First-principles data

compound & system & functional & remark & activation energy barrier (E_a) [eV] & backward barrier from the adsorbed products [eV] & overall barrier height, largest energy difference between any state and a later, higher one, counting desorption [eV] \\
\hline
H-terminated Si(001)-(2×1) except at the reaction site & reaction Br* + H* → HBr(g) (recombinative desorption) at neighbouring atoms of two dimers in one row (Si-Br and Si-H), periodic surface cell, 2.36 nm² & r2SCAN+rVV10 & this method missed its lab check on barriers & 2.91 & 0.00 & 3.23 \\
OH-terminated amorphous SiO2 (4.1 OH/nm²) & reaction O-H* + O-Zr(NEtMe)3* → (O)2Zr(NEtMe)2* + HNEtMe (later ligand exchange; following O-H* + Zr(NEtMe)4 → O-Zr(NEtMe)3* + HNEtMe; the grafted Zr is bonded to one O of the surface), periodic surface cell, 1.45 nm² & rev-vdW-DF2//r2SCAN+rVV10 & r2SCAN+rVV10 missed its lab check on barriers; may be largely strain; one patch of a glass that a learned potential made & 0.18 & 0.85 & 0.60 \\